Computed values

Within PBEsol, Ta at the Σ11 (113)[1$\bar{1}$0] symmetric tilt grain boundary of fcc Ir (Γ = 1/0.86 atoms/nm²) (remark: only its sign in r2SCAN was checked against measurements) is found to have a Rice-Wang change in the work of separation per solute atom (negative if embrittling) (solute at its most stable site on either fracture surface) of 0.06 eV.
Within RPBE, Ge at the (10$\bar{1}$1)[1$\bar{2}$10] symmetric tilt grain boundary of hcp Ru (Γ = 1/0.66 atoms/nm²) (remark: only its sign in r2SCAN was checked against measurements) is found to have a Rice-Wang change in the work of separation per solute atom (negative if embrittling) (solute left where the cleavage finds it) of -1.19 eV.